Calculated properties

α-cristobalite SiO₂(101) surface with 4.9 single silanol groups/nm², reaction O-AlMe(OiPr)* + OH → O-AlMe(OCMe2)* + H2O (hydrogen abstraction by a radical; following O-H* + AlMe2(OiPr) → O-AlMe(OiPr)* + CH4; the grafted Al is bonded to one O and one OH of the surface), simulation box cross-sectional area: 1.63 nm2 by r2SCAN+rVV10 (remark: not checked against measurements; no saddle was found) -> energy barrier from the path's initial state 0.00 eV, overall ΔE‡ including the desorption step (greatest rise from any state to any that follows it) 0.67 eV
germanium (100)-(2×1) whose dimers each hold one SH and one hydrogen, with all SH on the same side of the row, etch step (*Ge)2(*GeH)Ge(SH) + H2O(g) + H2O(g) → (*Ge)(*GeH)Ge(OH)(SH) + *GeH + H2O(g) (H2O breaking the Ge-Ge back bond, with a second H2O as the proton's relay), at the site Ge, initially S at 2.26 Å and Ge at 2.45, 2.46, 2.50 Å, surface cell of 1.28 nm² by rev-vdW-DF2//r2SCAN+rVV10 (remark: r2SCAN+rVV10 missed its lab check on barriers) -> energy barrier from the adsorbed state 1.94 eV, energy of the transition state relative to the isolated reactants 1.05 eV, reverse barrier height referenced to the adsorbed products 0.82 eV
hydroxylated α-Al₂O₃(0001) with 15.3 bridging OH per nm², reaction O-H* + SiH3Cl → O-SiH3* + HCl (first ligand exchange), simulation box cross-sectional area: 1.37 nm2 by HSE06-D3(BJ)//r2SCAN+rVV10 (remark: r2SCAN+rVV10 missed its lab check on barriers) -> reaction barrier with respect to the adsorbed initial state 0.66 eV, ΔE‡ relative to separated reactants 0.12 eV, overall ΔE‡ including the desorption step (greatest rise from any state to any that follows it) 0.73 eV
hydrogen-terminated silicon (110) with one Si-H bond per top-layer atom, etch step (*Si)(*SiH)2Si• + CH3Cl(g) → (*Si)(*SiH)2SiCl + CH3(g) (the dangling bond taking Cl from CH3Cl), simulation box with 1.25 nm² in-plane area by RPBE//r2SCAN+rVV10 (remark: r2SCAN+rVV10 missed its lab check on barriers; semilocal DFT tends to lower or remove radicals' barriers) -> activation energy Ea with respect to the adsorbed reactant state 0.41 eV, E(TS) − E(separated reactants) 0.51 eV, reverse activation barrier with respect to the adsorbed final state 0.62 eV, effective activation energy Ea,eff (largest rise from any state to any subsequent state, desorption included) 0.51 eV
β-Si3N4(0001) with 6.0 NH2 and 6.0 NH per nm², reaction N-H* + CoCp(CO)2 → N-Co(CO)2* + CpH (first ligand exchange), 1.50 nm² cell by RPBE//r2SCAN+rVV10 (remark: r2SCAN+rVV10 missed its lab check on barriers) -> energy barrier measured from the adsorbed state 2.59 eV, apparent activation energy (TS relative to the separated reactants) 2.83 eV, Eb,rev referenced to the adsorbed products 0.57 eV